DFT results

H₂ adsorbed on Si-terminated PtSi(011) (axes b < a < c) precovered with 5.1 H per nm², supercell area of 1.58 nm² by optB88-vdW//rev-vdW-DF2 (remark: the same calculation in rev-vdW-DF2 missed its lab check on clean surfaces) -> energy of adsorption (negative = exothermic) -0.08 eV
Si₂Cl₆ on the PF₃-modified CoSi₂(111) slab (silicon termination, initial PF₃ surface density 1.8 per nm²), supercell area of 1.12 nm² by r²SCAN+rVV10//rev-vdW-DF2 (remark: the same calculation in rev-vdW-DF2 missed its lab check on clean surfaces) -> energy of adsorption (negative = exothermic) -0.63 eV, coverage-induced change in adsorption energy from the clean surface (positive if weaker) -0.12 eV
HNMe2 adsorbed on a free monolayer of MoSe2, non-dissociative adsorption, θ = 0.66 nm⁻² by rev-vdW-DF2//r²SCAN+rVV10 (remark: not checked against measurements) -> adsorption energy, defined as E(adsorbate/surface) − E(surface) − E(free adsorbate) -0.36 eV
TiF₄ adsorbed on Al-terminated γ-TiAl(110) precovered with 8.8 H per nm², supercell area of 1.37 nm² by rev-vdW-DF2 (remark: this method missed its lab check on clean surfaces) -> energy of adsorption (negative = exothermic) -2.52 eV, coverage-induced change in adsorption energy from the clean surface (positive if weaker) -0.01 eV
SiMe3(NMe2) adsorbed on GaN(10-10), with one F on each top Ga and one H on each top N, coverage 1.01 per nm², intact by ωB97M-V//r²SCAN+rVV10 (remark: not checked against measurements) -> adsorption energy, defined as E(adsorbate/surface) − E(surface) − E(free adsorbate) -0.77 eV
(CH₃)₃CNH₂ adsorbed on CO-precovered Ir(111) with 7.8 CO per nm², supercell area of 1.03 nm² by RPBE//rev-vdW-DF2 (remark: the same calculation in rev-vdW-DF2 missed its lab check on clean surfaces; the layer rearranges into a higher form than its reference, and a lower one may exist) -> energy of adsorption (negative = exothermic) 1.14 eV, coverage-induced change in adsorption energy from the clean surface (positive if weaker) 1.56 eV
adsorbed SF₆ on rutile SnO₂(110) after fluorination to 4.7 terminal plus 4.7 bridging F per nm², non-dissociative adsorption, θ = 0.78 nm⁻² by ωB97M-V//r²SCAN+rVV10 (remark: not checked against measurements; depends on the slab's thickness) -> adsorption energy, defined as E(adsorbate/surface) − E(surface) − E(free adsorbate) -0.30 eV
Ru(CO)₅ on the Al/Ru-terminated (110) surface of RuAl by RPBE//rev-vdW-DF2 (remark: the same calculation in rev-vdW-DF2 missed its lab check; a pose with a barely broken bond is lower; some starts fell apart, so it may be short-lived) -> energy of adsorption (negative = exothermic) -2.15 eV, formation energy ΔE_f with respect to solid ruthenium and gaseous CH₄, H₂O and H₂ 8.26 eV
atomic N adsorbed on AlN(0001), with three F for every four top Al atoms, at an adsorbate coverage of 1.00 per square nanometre by RPBE-D3//r²SCAN+rVV10 (remark: not checked against measurements; the slab has an unscreened polarization field; a bond of the surface opens) -> adsorption energy, defined as E(adsorbate/surface) − E(surface) − E(free adsorbate) -2.36 eV, ΔE_ads relative to ½ N₂(g) 2.69 eV
SiBrI₃ adsorbed on Si-terminated ZrSi₂(021) (axes c < a < b) by rev-vdW-DF2 (remark: this method missed its lab check; an adsorbed state has a lower form, perhaps behind a barrier; some starts fell apart, so it may be short-lived) -> energy of adsorption (negative = exothermic) -0.97 eV, E_form using HBr, SiH₄, HI and H₂ gases as references -3.71 eV
CH₃CHO* on Al-terminated NiAl(100) by r²SCAN+rVV10//rev-vdW-DF2 (remark: the same calculation in rev-vdW-DF2 missed its lab check) -> energy of adsorption (negative = exothermic) -2.68 eV, E_form (ref. CH₄(g), H₂O(g), H₂(g)) 0.19 eV
SiCl₄ adsorbed on Ni-terminated δ-Ni₂Si(100) (axes b < a < c) precovered with 15.3 Si per nm², supercell area of 1.05 nm² by r²SCAN+rVV10//rev-vdW-DF2 (remark: the same calculation in rev-vdW-DF2 missed its lab check on clean surfaces) -> energy of adsorption (negative = exothermic) -0.47 eV
MoCl₅/Si(111):Cl, with each top-layer Si bonded to a single Cl, non-dissociative adsorption, θ = 0.87 nm⁻² by RPBE-D3//r²SCAN+rVV10 (remark: not checked against measurements; the gap nearly closes, so it's sensitive to the cell and method) -> adsorption energy, defined as E(adsorbate/surface) − E(surface) − E(free adsorbate) -0.34 eV
acetylacetone (enol) adsorbed on α-cristobalite SiO2(101) with 4.9 Si-H per nm², coverage 0.61 per nm², intact by rev-vdW-DF2//r²SCAN+rVV10 (remark: not checked against measurements; at best metastable, as a reacted form is lower in r2SCAN+rVV10) -> adsorption energy, defined as E(adsorbate/surface) − E(surface) − E(free adsorbate) -0.37 eV
XeF₂ on clean MgO(100), non-dissociative adsorption, θ = 0.71 nm⁻² by r²SCAN+rVV10 (remark: not checked against measurements; at best metastable, as a reacted form is lower in r2SCAN+rVV10) -> adsorption energy, defined as E(adsorbate/surface) − E(surface) − E(free adsorbate) -0.57 eV
CHF₃ on clean hexagonal La₂O₃(0001), non-dissociative adsorption, θ = 0.83 nm⁻² by HSE06-D3//r²SCAN+rVV10 (remark: not checked against measurements) -> adsorption energy, defined as E(adsorbate/surface) − E(surface) − E(free adsorbate) -0.35 eV